Simulation summary

With GGA-PBE, we obtain for Y2Ir5B2 (R-3m) a volume of 15 Å³ per atom.